{"compound": "GaAl2Sb3", "space_group": "P3m1, #156", "system": "(11-20) face, 6.6 Å thick", "method": "MACE-MPA-0+D3(BJ) (machine-learned potential)", "surface energy [J/m2]": 0.7}
{"compound": "fcc nickel", "system": "neutral N in an interstitial position, 27 atoms per supercell, pure elements as reference", "method": "SevenNet-l3i5 (machine-learned potential)", "defect formation energy [eV]": 0.7}
{"compound": "ordered Hf0.5Ti0.5O2", "system": "(100)-oriented slab, about 12 Å thick, orientation given in the ordered crystal's axes, with selenium in place of the outermost oxygen", "method": "DFT (r2SCAN)", "ionization energy [eV]": 6.2}
{"compound": "Sc3TiN4", "space_group": "Pm-3m, #221", "system": "Pb dopant on a Ti site, 1 out of 4", "method": "DFT-PBE", "density of states within about 0.4 eV of the Fermi level [states/eV per atom]": 0.157}
{"compound": "MgMn3Te4", "space_group": "P-4m2", "system": "neutral Mn-on-Mg antisite, 32-atom cell", "method": "DFT-PBEsol", "mean outward shift of the defect site's first shell of neighbours [Å]": -0.092, "largest shift of a host atom [Å]": 0.095}
{"compound": "ordered ZnSe0.8Te0.2", "space_group": "R3m, #160", "method": "Stillinger-Weber (force field)", "volume [Å³/atom]": 24}
{"compound": "Sn3Se2Te", "space_group": "P-3m1, #164", "system": "Cl dopant on a Te site, 1 out of 4", "method": "DFT-PBEsol", "calculated gap between filled and empty levels [eV]": 0.000}
{"compound": "Fe3Co2Ni", "space_group": "P4/mmm, #123", "system": "Au dopant on a Ni site, 1 out of 4", "method": "DFT-PBE", "lattice constant a [Å]": 2.705, "lattice constant c [Å]": 9.650, "mean distance from the doped site to its 8 nearest neighbours [Å]": 2.640, "change in volume per atom [%]": 2.086}
{"compound": "Bi3V3N8", "space_group": "Pm, #6", "system": "neutral Bi monovacancy (site 3 of 3), 28 atoms per supercell, pure elements as reference", "method": "DFT (LDA)", "remark": "doubtful: it includes the strain energy of another functional's geometry", "defect formation energy [eV]": 4.4}
{"compound": "ScGaAl2N4", "space_group": "Pm, #6", "system": "neutral H in an interstitial position, +3% biaxial strain in the (010) plane ({11-20} of the parent hexagonal lattice), 32-atom supercell", "method": "DFT-PBE", "net spin moment of the cell [μB]": 0.926, "largest spin moment on one atom [μB]": 0.282}
{"compound": "FeB2 (iron diboride)", "space_group": "Pnma, #62", "system": "(100) face, 7.2 Å thick", "method": "MACE-MPA-0 (machine-learned potential)", "surface energy [J/m2]": 1.8}
{"compound": "rock salt silver(I) chloride", "space_group": "Fm-3m, #225", "system": "(110) face, 3.9 Å thick", "method": "DFT-PBEsol", "ionization energy [eV]": 6.1, "measured": "AgCl (Fm-3m): ionisation energy = 7.55 eV (UPS)"}
{"compound": "Zr3Ge3N8", "space_group": "R-3m", "system": "Nb substituting for Zr (4-fold site), 8.33% Nb", "method": "DFT-PBEsol", "lattice constant a [Å]": 6.073, "lattice constant c [Å]": 15.48, "mean distance from the doped site to its 4 nearest neighbours [Å]": 1.963, "change in volume per atom [%]": -0.287}
{"compound": "TiW2", "space_group": "Cmmm, #65", "system": "(010) face, 6.7 Å thick", "method": "DFT (r2SCAN)", "surface energy [J/m2]": 2.9}
{"compound": "ZnSnO3 (zinc tin trioxide)", "space_group": "C2/m, #12", "system": "(001) face, 22.6 Å thick", "method": "DFT-PBEsol", "electron affinity [eV]": 6.1}
{"compound": "InAlPSb", "space_group": "R3m, #160", "system": "(11-20) face, 6.5 Å thick", "method": "PBE+D3(BJ)", "electron affinity [eV]": 4.6}
{"compound": "Li2LuIn", "space_group": "Fm-3m", "system": "neutral In vacancy, 32-atom cell, from the pure elements", "method": "DFT-PBE", "defect formation energy [eV]": 3.6}
{"compound": "TiWO5", "space_group": "Pmn21", "system": "(100) surface, 5.7 Å film", "method": "DFT (r2SCAN)", "electron affinity [eV]": 5.2}
{"compound": "Li2ScNbS4", "space_group": "P2/m, #10", "method": "rev-vdW-DF2", "density of states within about 0.4 eV of the Fermi level [states/eV per atom]": 0.383}
{"compound": "BNbO4", "space_group": "I4_1/amd, #141", "system": "(110) face, 6.5 Å thick", "method": "WC", "ionization energy [eV]": 7.7}
{"compound": "AgInSn", "space_group": "Cm, #8", "system": "(010) face, 4.3 Å thick", "method": "DFT-PBEsol", "work function [eV]": 4.0}
{"compound": "monoclinic GeAs", "space_group": "C2/m", "system": "sheet, 2 layers", "method": "rev-vdW-DF2", "remark": "doubtful", "cleavage energy [J/m2]": 0.4}
{"compound": "ordered Sn0.5Si0.5O2", "space_group": "Cmmm, #65", "system": "(010) face, 9.8 Å thick", "method": "GLLB-SC", "calculated smallest direct gap [eV]": 3.423}
{"compound": "HfNF", "space_group": "F-43m, #216", "system": "(110) face, 9.1 Å thick", "method": "DFT-PBEsol", "surface energy [J/m2]": 1.2}